## ZnSc3N (Cmcm)
DFT (PBEsol) results
formation energy per atom: -1.0 eV atom⁻¹

## In2Mg3O6 (R3m), Pb_In defect (5-fold site), 1 in 6
TASK results
remark: doubtful: the cells may differ in a second way, such as a distortion that only some of them made, so their differences needn't come from the stated change
total magnetization of the cell: 0.948 μB
largest local magnetic moment (spin contribution): 0.194 μB